Simulation summary

PBEsol with a finer k-mesh on r²SCAN+rVV10 geometries predicts that a hexagonal wurtzite Al0.75Y0.25N(0001) slab between the N-terminated (111) surfaces of two NbN electrodes shorted together (thickness = 8 cation planes, lower-concentration cation in ordered zigzag chains, misfit strain applied to the rock-salt NbN electrodes, abrupt interfaces and a single domain assumed) (remark: the same calculation in r2SCAN+rVV10 missed its lab check; the electrode is strained by up to 7.4%; an electrode reconstructed; includes any change in the interface's bonding) has an electron barrier change ΔΦ_n upon polarization switching (away from the electrode minus toward it) of 0.29 eV.
r²SCAN+rVV10 predicts that (0001)-oriented wurtzite Al0.86Sc0.14N between shorted (111)-oriented molybdenum electrodes (bcc molybdenum constrained to the film's in-plane cell, ordered alloy 8 cationic layers thick with minority cations along zigzag chains, one domain, sharp interfaces) (remark: this method missed its lab check; the electrode is strained by up to 5.8%; includes any change in the interface's bonding) has an electron barrier change ΔΦ_n upon polarization switching (away from the electrode minus toward it) of 0.24 eV, a change in electron Schottky barrier height on polarization reversal, scaled to a thick film (P away from minus toward the electrode) of 0.24 eV and an effective charge-screening length l_eff of 0.009 Å.
RPBE on r²SCAN+rVV10 geometries predicts that a hexagonal wurtzite GaN(0001) slab between the N-terminated (111) surfaces of two ZrN electrodes shorted together (monodomain ferroelectric 8 cation layers thick, rocksalt-structured ZrN strained to be commensurate with it, sharp interfaces) (remark: the same calculation in r2SCAN+rVV10 missed its lab check; carriers spilled into the film in r2SCAN+rVV10, so barriers and fields reflect a pinned band edge, not the interface; includes any change in the interface's bonding) has an electron barrier change ΔΦ_n upon polarization switching (away from the electrode minus toward it) of -1.11 eV.
RPBE on r²SCAN+rVV10 geometries gives an orthorhombic (Pca2_1) ZrO2(001) ferroelectric capacitor with Mo-terminated MoN(0001) electrodes at zero bias (single-domain slab with 8 cation planes, MoN in the NiAs structure strained to fit it, atomically abrupt interfaces, polarization measured from the cubic fluorite structure) (remark: the same calculation in r2SCAN+rVV10 missed its lab check; the electrode is strained by up to 7.6%; includes any change in the interface's bonding) an electron barrier change ΔΦ_n upon polarization switching (away from the electrode minus toward it) of -0.68 eV.
RPBE on r²SCAN+rVV10 geometries gives a P4mm PbZr0.5Ti0.5O3(001) ferroelectric capacitor with SrO-terminated SrNbO3(001) top and bottom electrodes in short circuit (17 cation planes thick, ending in (Zr,Ti)O2, ordered alloy, cubic perovskite SrNbO3 strained to fit the film, abrupt single-domain model) (remark: the same calculation in r2SCAN+rVV10 missed its lab check; sensitive to the k-mesh; carriers spilled into the film in r2SCAN+rVV10, so barriers and fields reflect a pinned band edge, not the interface; includes any change in the interface's bonding) an electron barrier change ΔΦ_n upon polarization switching (away from the electrode minus toward it) of 0.80 eV.
PBEsol with a finer k-mesh on r²SCAN+rVV10 geometries predicts that an orthorhombic (Pca2_1) ZrO2(001) ferroelectric capacitor with B-terminated ZrB2(0001) electrodes at zero bias (single-domain slab with 8 cation planes, ZrB2 in the AlB2 structure strained to fit it, atomically abrupt interfaces, polarization measured from the cubic fluorite structure) (remark: the same calculation in r2SCAN+rVV10 missed its lab check; includes any change in the interface's bonding) has an electron barrier change ΔΦ_n upon polarization switching (away from the electrode minus toward it) of -0.12 eV.
LDA on r²SCAN+rVV10 geometries gives a tetragonal PbTiO3(001) thin film (space group P4mm) with platinum (001) top and bottom electrodes shorted together (17 cation planes thick, ending in TiO2, fcc Pt strained to fit the film, abrupt single-domain model, with Zr in place of all the outermost cations at its top interface, at the bottom electrode) (remark: the same calculation in r2SCAN+rVV10 missed its lab check; a band edge is near the Fermi level in r2SCAN+rVV10, so carriers may spill into the film; includes any change in the interface's bonding) an electron barrier change ΔΦ_n upon polarization switching (away from the electrode minus toward it) of 0.50 eV.
PBEsol with a finer k-mesh on r²SCAN+rVV10 geometries predicts that the short-circuited W(110)/Pca2_1-ZrO2(001)/W(110) heterostructure (t = 8 cation planes, W (bcc) strained to film, abrupt, single-domain, P relative to Fm-3m fluorite) (remark: the same calculation in r2SCAN+rVV10 missed its lab check; includes any change in the interface's bonding) has an electron barrier change ΔΦ_n upon polarization switching (away from the electrode minus toward it) of -0.13 eV.
LDA on r²SCAN+rVV10 geometries gives a hexagonal wurtzite Al0.67Sc0.33N(0001) slab between the Hf-terminated (111) surfaces of two HfN electrodes shorted together (thickness = 8 cation planes, lower-concentration cation in ordered zigzag chains, misfit strain applied to the rock-salt HfN electrodes, abrupt interfaces and a single domain assumed) (remark: the same calculation in r2SCAN+rVV10 missed its lab check; a band edge is near the Fermi level in r2SCAN+rVV10, so carriers may spill into the film; includes any change in the interface's bonding) an electron barrier change ΔΦ_n upon polarization switching (away from the electrode minus toward it) of 0.40 eV.
LDA on r²SCAN+rVV10 geometries gives a short-circuited VN(111)/ZrO2(111)/VN(111) capacitor with a ferroelectric Pca2_1 film and N-terminated electrodes (d = 6 cation planes, B1-phase VN strained to be commensurate with the film, one domain, abrupt junctions, P referred to the cubic fluorite parent phase) (remark: the same calculation in r2SCAN+rVV10 missed its lab check; the electrode is strained by up to 6.5%; an electrode reconstructed; includes any change in the interface's bonding) an electron barrier change ΔΦ_n upon polarization switching (away from the electrode minus toward it) of -0.32 eV.
TASK on r²SCAN+rVV10 geometries predicts that a hexagonal wurtzite Al0.75Sc0.25N(0001) slab between the Zr-terminated (111) surfaces of two ZrN electrodes shorted together (thickness = 8 cation planes, lower-concentration cation in ordered zigzag chains, misfit strain applied to the rock-salt ZrN electrodes, abrupt interfaces and a single domain assumed) (remark: the same calculation in r2SCAN+rVV10 missed its lab check; a band edge is near the Fermi level in r2SCAN+rVV10, so carriers may spill into the film; includes any change in the interface's bonding) has an electron barrier change ΔΦ_n upon polarization switching (away from the electrode minus toward it) of -1.39 eV.
TASK on r²SCAN+rVV10 geometries gives a shorted capacitor of tetragonal (P4mm) KNbO3 (001) between TiC(001) electrodes (16 cation planes thick, ending in NbO2 below and KO above, rock-salt TiC strained to fit the film, abrupt single-domain model, at the top electrode) (remark: the same calculation in r2SCAN+rVV10 missed its lab check; the electrode is strained by up to 8.1%; sensitive to the k-mesh; carriers spilled into the film in r2SCAN+rVV10, so barriers and fields reflect a pinned band edge, not the interface; includes any change in the interface's bonding) an electron barrier change ΔΦ_n upon polarization switching (away from the electrode minus toward it) of 0.89 eV.
r²SCAN+rVV10 predicts that a shorted capacitor of wurtzite AlN (0001) between B-ended ZrB2(0001) electrodes (8 cation planes thick, AlB2-type ZrB2 strained to fit the film, abrupt single-domain model) (remark: this method missed its lab check; includes any change in the interface's bonding) has an electron barrier change ΔΦ_n upon polarization switching (away from the electrode minus toward it) of -1.40 eV, a change in electron Schottky barrier height on polarization reversal, scaled to a thick film (P away from minus toward the electrode) of -1.33 eV and an effective charge-screening length l_eff of -0.044 Å.
r²SCAN+rVV10 gives a P4mm BaTiO3(001) ferroelectric capacitor with SrO-terminated SrRuO3(001) top and bottom electrodes in short circuit (film: 17 cation layers, termination: TiO2, biaxial strain: -2%, electrodes: SrRuO3 (cubic perovskite) strained to the film, model: abrupt single-domain) (remark: this method missed its lab check; sensitive to spin; a band edge is near the Fermi level in r2SCAN+rVV10, so carriers may spill into the film; includes any change in the interface's bonding) an electron barrier change ΔΦ_n upon polarization switching (away from the electrode minus toward it) of 1.24 eV, a change in electron Schottky barrier height on polarization reversal, scaled to a thick film (P away from minus toward the electrode) of 1.68 eV and an effective charge-screening length l_eff of 0.166 Å.
PBEsol on r²SCAN+rVV10 geometries gives a shorted capacitor of polar (Pca21) Hf0.5Zr0.5O2 (001) between Al(110) electrodes (8 cation planes thick, ordered alloy, fcc Al strained to fit the film, abrupt single-domain model, polarization counted from cubic fluorite) (remark: the same calculation in r2SCAN+rVV10 missed its lab check; the electrode is strained by up to 6.9%; an electrode reconstructed; includes any change in the interface's bonding) an electron barrier change ΔΦ_n upon polarization switching (away from the electrode minus toward it) of -0.29 eV.
spin-polarized r²SCAN+rVV10 on geometries relaxed without spin gives a PbTiO3(001) thin-film capacitor (polar tetragonal P4mm phase) with VN(001) electrodes at zero bias (short circuit) (17 cation planes thick, ending in TiO2, rock-salt VN strained to fit the film, abrupt single-domain model) (remark: the same calculation in r2SCAN+rVV10 missed its lab check; the electrode is strained by up to 5.3%; sensitive to the k-mesh; carriers spilled into the film in r2SCAN+rVV10, so barriers and fields reflect a pinned band edge, not the interface; includes any change in the interface's bonding) an electron barrier change ΔΦ_n upon polarization switching (away from the electrode minus toward it) of 0.66 eV.
r²SCAN+rVV10 predicts that a shorted capacitor of polar (Pca21) Hf0.5Zr0.5O2 (001) between IrAl(110) electrodes (8 cation planes thick, ordered alloy, CsCl-type IrAl strained to fit the film, abrupt single-domain model, polarization counted from cubic fluorite) (remark: this method missed its lab check; includes any change in the interface's bonding) has an electron barrier change ΔΦ_n upon polarization switching (away from the electrode minus toward it) of 0.01 eV, a change in electron Schottky barrier height on polarization reversal, scaled to a thick film (P away from minus toward the electrode) of 0.01 eV and an effective charge-screening length l_eff of 0.001 Å.
TASK on r²SCAN+rVV10 geometries predicts that a shorted capacitor of wurtzite Al0.67Sc0.33N (0001) between Mo(110) electrodes (8 cation planes thick, ordered alloy with zigzag chains of the rarer cation, bcc Mo strained to fit the film, abrupt single-domain model, with 2/3 N added for each outermost cation at its top interface, at the bottom electrode) (remark: the same calculation in r2SCAN+rVV10 missed its lab check; an electrode reconstructed; includes any change in the interface's bonding) has an electron barrier change ΔΦ_n upon polarization switching (away from the electrode minus toward it) of -0.34 eV.
RPBE on r²SCAN+rVV10 geometries predicts that the Ti(0001)/w-Al0.67Sc0.33N(0001)/Ti(0001) junction in short circuit (single-domain film 8 cation planes thick, less abundant cation ordered in zigzag chains, hexagonal close-packed titanium strained to match the film) (remark: the same calculation in r2SCAN+rVV10 missed its lab check; an electrode reconstructed; an interface reacted; includes any change in the interface's bonding) has an electron barrier change ΔΦ_n upon polarization switching (away from the electrode minus toward it) of -0.22 eV.
LDA on r²SCAN+rVV10 geometries gives a hexagonal wurtzite ZnO(0001) slab between the Si-terminated (111) surfaces of two CoSi2 electrodes shorted together (t = 8 cation planes, CoSi2 (C1, fluorite) strained to film, abrupt, single-domain) (remark: the same calculation in r2SCAN+rVV10 missed its lab check; an electrode reconstructed; carriers spilled into the film in r2SCAN+rVV10, so barriers and fields reflect a pinned band edge, not the interface; includes any change in the interface's bonding) an electron barrier change ΔΦ_n upon polarization switching (away from the electrode minus toward it) of -0.82 eV.
PBEsol on r²SCAN+rVV10 geometries gives a shorted capacitor of wurtzite Ga0.67Sc0.33N (0001) between Ta-ended TaN(111) electrodes (8 cation planes thick, ordered alloy with zigzag chains of the rarer cation, rock-salt TaN strained to fit the film, single domain) (remark: the same calculation in r2SCAN+rVV10 missed its lab check; the electrode is strained by up to 6.5%; an interface reacted; includes any change in the interface's bonding) an electron barrier change ΔΦ_n upon polarization switching (away from the electrode minus toward it) of 0.67 eV.
r²SCAN+rVV10 gives a tetragonal KNbO3(001) thin film (space group P4mm) with platinum (001) top and bottom electrodes shorted together (17 cation planes thick, ending in KO, fcc Pt strained to fit the film, abrupt single-domain model) (remark: this method missed its lab check; includes any change in the interface's bonding) an electron barrier change ΔΦ_n upon polarization switching (away from the electrode minus toward it) of 0.87 eV, a change in electron Schottky barrier height on polarization reversal, scaled to a thick film (P away from minus toward the electrode) of 1.25 eV and an effective charge-screening length l_eff of 0.147 Å.
r²SCAN+rVV10 predicts that a shorted capacitor of wurtzite AlN (0001) between Ti-ended TiN(111) electrodes (6 cation planes thick, rock-salt TiN strained to fit the film, abrupt single-domain model) (remark: this method missed its lab check; the film is so thin that its interfaces distort its middle; sensitive to spin; includes any change in the interface's bonding) has an electron barrier change ΔΦ_n upon polarization switching (away from the electrode minus toward it) of -0.31 eV, a change in electron Schottky barrier height on polarization reversal, scaled to a thick film (P away from minus toward the electrode) of -0.31 eV and an effective charge-screening length l_eff of -0.010 Å.
LDA on r²SCAN+rVV10 geometries predicts that a short-circuited RhAl(110)/Hf0.5Zr0.5O2(001)/RhAl(110) capacitor with a ferroelectric Pca2_1 film (8 cation layers thick, ordered alloy, CsCl-type RhAl strained to match the film, abrupt interfaces, single domain, polarization relative to cubic fluorite) (remark: the same calculation in r2SCAN+rVV10 missed its lab check; includes any change in the interface's bonding) has an electron barrier change ΔΦ_n upon polarization switching (away from the electrode minus toward it) of -0.38 eV.